formula & system & method & remark & result \\
\hline
niobium–iodine neutral-atom pair in isolation & energies in the center-of-mass system, collision at zero impact parameter, lowest state found & scalar-relativistic PBE0 & not checked against measurements & minimum approach distance at an energy of 1000 eV 0.707 Å; minimum approach distance at an energy of 3000 eV 0.506 Å \\
phosphorus–lutetium neutral-atom pair in isolation & energies in the center-of-mass system, collision at zero impact parameter, lowest state found & scalar-relativistic Hartree-Fock & not checked against measurements & minimum approach distance at an energy of 1000 eV 0.566 Å; minimum approach distance at an energy of 3000 eV 0.3966 Å \\
an isolated pair of neutral Cl and Sb atoms & lowest electronic state found, head-on collision, by centre-of-mass energy & scalar-relativistic ωB97M-V & not checked against measurements & minimum approach distance at an energy of 1 eV 1.827 Å; minimum approach distance at an energy of 3 eV 1.754 Å; minimum approach distance at an energy of 10 eV 1.601 Å; minimum approach distance at an energy of 30 eV 1.389 Å; minimum approach distance at an energy of 100 eV 1.097 Å; minimum approach distance at an energy of 300 eV 0.828 Å \\
an isolated pair of neutral Kr and Tl atoms & lowest electronic state found, head-on collision, by centre-of-mass energy & scalar-relativistic CCSD(T) & not checked against measurements; lacks spin-orbit coupling, which matters here & minimum approach distance at an energy of 1 eV 2.573 Å; minimum approach distance at an energy of 3 eV 2.249 Å; minimum approach distance at an energy of 10 eV 1.883 Å; minimum approach distance at an energy of 30 eV 1.560 Å; minimum approach distance at an energy of 100 eV 1.232 Å \\
germanium–yttrium neutral-atom pair in isolation & energies in the center-of-mass system, collision at zero impact parameter, lowest state found & scalar-relativistic CCSD(T) & not checked against measurements; less sure, as one determinant describes the pair poorly & minimum approach distance at an energy of 10 eV 1.640 Å \\
nickel–zirconium neutral-atom pair in isolation & energies in the center-of-mass system, collision at zero impact parameter, lowest state found & scalar-relativistic MP2 & not checked against measurements; far from CCSD(T), as second order isn't enough & minimum approach distance at an energy of 1 eV 1.523 Å; minimum approach distance at an energy of 3 eV 1.481 Å; minimum approach distance at an energy of 10 eV 1.376 Å; minimum approach distance at an energy of 30 eV 1.221 Å \\
vanadium–germanium neutral-atom pair in isolation & energies in the center-of-mass system, collision at zero impact parameter, lowest state found & scalar-relativistic ωB97M-V & not checked against measurements & minimum approach distance at an energy of 1 eV 1.816 Å; minimum approach distance at an energy of 3 eV 1.696 Å; minimum approach distance at an energy of 10 eV 1.496 Å; minimum approach distance at an energy of 30 eV 1.265 Å; minimum approach distance at an energy of 100 eV 1.002 Å; minimum approach distance at an energy of 300 eV 0.760 Å \\
phosphorus–copper neutral-atom pair in isolation & energies in the center-of-mass system, collision at zero impact parameter, lowest state found & scalar-relativistic r2SCAN & not checked against measurements & minimum approach distance at an energy of 1000 eV 0.4703 Å; minimum approach distance at an energy of 3000 eV 0.3153 Å \\
isolated neutral Au–Au atom pair & energies in the center-of-mass system, collision at zero impact parameter, lowest state found & scalar-relativistic LDA & not checked against measurements & minimum approach distance at an energy of 1 eV 1.958 Å; minimum approach distance at an energy of 3 eV 1.889 Å; minimum approach distance at an energy of 10 eV 1.741 Å; minimum approach distance at an energy of 30 eV 1.544 Å; minimum approach distance at an energy of 100 eV 1.286 Å; minimum approach distance at an energy of 300 eV 1.038 Å \\
magnesium–indium neutral-atom pair in isolation & energies in the center-of-mass system, collision at zero impact parameter, lowest state found & scalar-relativistic r2SCAN & not checked against measurements & minimum approach distance at an energy of 1 eV 2.194 Å; minimum approach distance at an energy of 3 eV 1.960 Å; minimum approach distance at an energy of 10 eV 1.604 Å; minimum approach distance at an energy of 30 eV 1.294 Å; minimum approach distance at an energy of 100 eV 1.007 Å; minimum approach distance at an energy of 300 eV 0.764 Å \\
helium–cesium neutral-atom pair in isolation & energies in the center-of-mass system, collision at zero impact parameter, lowest state found & scalar-relativistic PBE0 & not checked against measurements & minimum approach distance at an energy of 1000 eV 0.294 Å; minimum approach distance at an energy of 3000 eV 0.170 Å \\
aluminum–zirconium neutral-atom pair in isolation & energies in the center-of-mass system, collision at zero impact parameter, lowest state found & scalar-relativistic LDA & not checked against measurements & minimum approach distance at an energy of 1000 eV 0.507 Å; minimum approach distance at an energy of 3000 eV 0.3338 Å \\
yttrium–mercury neutral-atom pair in isolation & energies in the center-of-mass system, collision at zero impact parameter, lowest state found & scalar-relativistic PBE0 & not checked against measurements & minimum approach distance at an energy of 1000 eV 0.728 Å; minimum approach distance at an energy of 3000 eV 0.529 Å \\
an isolated pair of neutral Cd and I atoms & lowest electronic state found, head-on collision, by centre-of-mass energy & scalar-relativistic MP2 & not checked against measurements; less sure, as one determinant describes the pair poorly & minimum approach distance at an energy of 300 eV 0.995 Å \\
arsenic–selenium neutral-atom pair in isolation & energies in the center-of-mass system, collision at zero impact parameter, lowest state found & scalar-relativistic MP2 & not checked against measurements & minimum approach distance at an energy of 1 eV 1.704 Å; minimum approach distance at an energy of 3 eV 1.644 Å; minimum approach distance at an energy of 10 eV 1.508 Å; minimum approach distance at an energy of 30 eV 1.313 Å; minimum approach distance at an energy of 100 eV 1.048 Å; minimum approach distance at an energy of 300 eV 0.815 Å \\
an isolated pair of neutral Na and Mg atoms & lowest electronic state found, head-on collision, by centre-of-mass energy & scalar-relativistic r2SCAN & not checked against measurements & minimum approach distance at an energy of 1 eV 2.249 Å; minimum approach distance at an energy of 3 eV 1.850 Å; minimum approach distance at an energy of 10 eV 1.346 Å; minimum approach distance at an energy of 30 eV 1.043 Å; minimum approach distance at an energy of 100 eV 0.789 Å; minimum approach distance at an energy of 300 eV 0.541 Å \\
phosphorus–nickel neutral-atom pair in isolation & energies in the center-of-mass system, collision at zero impact parameter, lowest state found & scalar-relativistic Hartree-Fock & not checked against measurements & minimum approach distance at an energy of 3000 eV 0.3118 Å \\
palladium–antimony neutral-atom pair in isolation & energies in the center-of-mass system, collision at zero impact parameter, lowest state found & scalar-relativistic Hartree-Fock & not checked against measurements & minimum approach distance at an energy of 1000 eV 0.717 Å; minimum approach distance at an energy of 3000 eV 0.518 Å \\
titanium–platinum neutral-atom pair in isolation & energies in the center-of-mass system, collision at zero impact parameter, lowest state found & scalar-relativistic Hartree-Fock & not checked against measurements; lacks spin-orbit coupling, which matters here & minimum approach distance at an energy of 1 eV 1.963 Å; minimum approach distance at an energy of 3 eV 1.785 Å; minimum approach distance at an energy of 10 eV 1.557 Å; minimum approach distance at an energy of 30 eV 1.334 Å; minimum approach distance at an energy of 100 eV 1.080 Å \\
lithium–oxygen neutral-atom pair in isolation & energies in the center-of-mass system, collision at zero impact parameter, lowest state found & scalar-relativistic MP2 & not checked against measurements & minimum approach distance at an energy of 1000 eV 0.1555 Å; minimum approach distance at an energy of 3000 eV 0.0748 Å \\
rhodium–lanthanum neutral-atom pair in isolation & energies in the center-of-mass system, collision at zero impact parameter, lowest state found & scalar-relativistic LDA & not checked against measurements & minimum approach distance at an energy of 1000 eV 0.716 Å; minimum approach distance at an energy of 3000 eV 0.520 Å \\
beryllium–tin neutral-atom pair in isolation & energies in the center-of-mass system, collision at zero impact parameter, lowest state found & scalar-relativistic CCSD(T) & not checked against measurements & minimum approach distance at an energy of 1 eV 1.809 Å; minimum approach distance at an energy of 3 eV 1.654 Å; minimum approach distance at an energy of 10 eV 1.397 Å; minimum approach distance at an energy of 30 eV 1.094 Å; minimum approach distance at an energy of 100 eV 0.805 Å; minimum approach distance at an energy of 300 eV 0.583 Å \\
beryllium–bromine neutral-atom pair in isolation & energies in the center-of-mass system, collision at zero impact parameter, lowest state found & scalar-relativistic r2SCAN & not checked against measurements & minimum approach distance at an energy of 1 eV 1.430 Å; minimum approach distance at an energy of 3 eV 1.367 Å; minimum approach distance at an energy of 10 eV 1.224 Å; minimum approach distance at an energy of 30 eV 1.019 Å; minimum approach distance at an energy of 100 eV 0.738 Å; minimum approach distance at an energy of 300 eV 0.520 Å \\
an isolated pair of neutral He and O atoms & lowest electronic state found, head-on collision, by centre-of-mass energy & scalar-relativistic MP2 & not checked against measurements & minimum approach distance at an energy of 1000 eV 0.1225 Å; minimum approach distance at an energy of 3000 eV 0.0556 Å \\
neon–silicon neutral-atom pair in isolation & energies in the center-of-mass system, collision at zero impact parameter, lowest state found & scalar-relativistic ωB97M-V & not checked against measurements & minimum approach distance at an energy of 1000 eV 0.3416 Å; minimum approach distance at an energy of 3000 eV 0.2086 Å \\
an isolated pair of neutral Ar and Re atoms & lowest electronic state found, head-on collision, by centre-of-mass energy & scalar-relativistic ωB97M-V & not checked against measurements; lacks spin-orbit coupling, which matters here & minimum approach distance at an energy of 1 eV 2.457 Å; minimum approach distance at an energy of 3 eV 2.052 Å; minimum approach distance at an energy of 10 eV 1.681 Å; minimum approach distance at an energy of 30 eV 1.383 Å; minimum approach distance at an energy of 100 eV 1.083 Å \\
aluminum–strontium neutral-atom pair in isolation & energies in the center-of-mass system, collision at zero impact parameter, lowest state found & scalar-relativistic LDA & not checked against measurements & minimum approach distance at an energy of 1000 eV 0.504 Å; minimum approach distance at an energy of 3000 eV 0.3289 Å \\
titanium–gold neutral-atom pair in isolation & energies in the center-of-mass system, collision at zero impact parameter, lowest state found & scalar-relativistic Hartree-Fock & not checked against measurements & minimum approach distance at an energy of 1 eV 2.053 Å; minimum approach distance at an energy of 3 eV 1.933 Å; minimum approach distance at an energy of 10 eV 1.671 Å; minimum approach distance at an energy of 30 eV 1.393 Å; minimum approach distance at an energy of 100 eV 1.105 Å; minimum approach distance at an energy of 300 eV 0.868 Å \\
copper–rhenium neutral-atom pair in isolation & energies in the center-of-mass system, collision at zero impact parameter, lowest state found & scalar-relativistic Hartree-Fock & not checked against measurements & minimum approach distance at an energy of 300 eV 0.864 Å; minimum approach distance at an energy of 1000 eV 0.652 Å; minimum approach distance at an energy of 3000 eV 0.4779 Å \\
an isolated pair of neutral Ar and Rb atoms & lowest electronic state found, head-on collision, by centre-of-mass energy & scalar-relativistic MP2 & not checked against measurements & minimum approach distance at an energy of 1 eV 2.505 Å; minimum approach distance at an energy of 3 eV 2.187 Å; minimum approach distance at an energy of 10 eV 1.825 Å; minimum approach distance at an energy of 30 eV 1.473 Å; minimum approach distance at an energy of 100 eV 1.093 Å; minimum approach distance at an energy of 300 eV 0.805 Å \\
zinc–barium neutral-atom pair in isolation & energies in the center-of-mass system, collision at zero impact parameter, lowest state found & scalar-relativistic Hartree-Fock & not checked against measurements & minimum approach distance at an energy of 1 eV 2.804 Å; minimum approach distance at an energy of 3 eV 2.342 Å; minimum approach distance at an energy of 10 eV 1.841 Å; minimum approach distance at an energy of 30 eV 1.474 Å; minimum approach distance at an energy of 100 eV 1.140 Å; minimum approach distance at an energy of 300 eV 0.891 Å \\
an isolated pair of neutral C and Ca atoms & lowest electronic state found, head-on collision, by centre-of-mass energy & scalar-relativistic LDA & not checked against measurements & minimum approach distance at an energy of 1 eV 1.414 Å; minimum approach distance at an energy of 3 eV 1.306 Å; minimum approach distance at an energy of 10 eV 1.120 Å; minimum approach distance at an energy of 30 eV 0.930 Å; minimum approach distance at an energy of 100 eV 0.722 Å; minimum approach distance at an energy of 300 eV 0.518 Å \\